Computed values

Formula, Symmetry, Case, Functional, Remark, Result
MnAuCu6, P-6m2, "neutral Cu vacancy (site 1 of 2), 24-atom cell, from the pure elements", SevenNet-0 (machine-learned potential), not the ground state, formation energy E_f 0.72 eV
Pd3Cu, P63/mmc, -, GGA-PBEsol, -, cell volume per atom 13.8 A^3/atom
Ta₂CrMn₈Al, "P3m1, no. 156", "neutral Ta-site vacancy (V(Ta)) (next to 3 Al, 12 Mn and 1 Ta), pure-element reservoirs, 36-atom supercell", GGA-PBEsol, -, formation energy E_f 4.38 eV
ramsdellite TiO2, Pnma, "Sb substituting for Ti, 25% Sb", r²SCAN, -, lattice parameter along the a axis 9.721 angstrom; cell length b 3.033 angstrom; unit-cell edge length c 4.868 angstrom; average bond length at the dopant site (6 nearest neighbors) 2.014 angstrom; volume change per atom 5.511 %
Cr₄ZnC₂P, "P6̄m2, no. 187", -, HSE06, -, electronic DOS in a window of about ±0.2 eV centered on the Fermi energy 0.418 states/eV per atom
Sr2MnTe2F2, P-4m2, "Cu substituting for Mn, 1 in 4", PBEsol+DMFT, -, highest long-lived on-site d-electron moment in the paramagnetic (PM) phase 4.795 μ_B; maximum instantaneous local moment of a d shell 4.818 μ_B
In3Ga3P2As4, C222, -, r²SCAN, -, harmonic mean of the directional hole effective masses 0.111 mₑ
ordered Mn₂Ga₀.₅Al₂.₅(100), "C2/m, no. 12", 11.8 Å thin film, r²SCAN, -, magnetization M 1.29 Bohr magnetons per atom
PbCdSe₂, "R3m, no. 160", "Sb atom occupying a Se lattice site (Sb(Se)) (3-fold site), 1 out of 14", rVV10, -, ΔE_sub 1.93 eV
YIr₂GaSi, "P4/nmm, no. 129", "Sc atom occupying an Y lattice site (Sc(Y)), 1 out of 8", BEEF-vdW, -, electronic DOS in a window of about ±0.4 eV centered on the Fermi energy 0.445 states/eV per atom
Zr₂TiS₄Se₂, "Cm, no. 8", -, r²SCAN+D3(BJ), -, E_form -1.67 eV per atom
YCd₂BiO₆, "R3, no. 146", "Ti atom occupying a Bi lattice site (Ti(Bi)), 1 out of 4", MS1, doubtful: it includes the strain energy of another functional's geometry, ΔE_sub -5.15 eV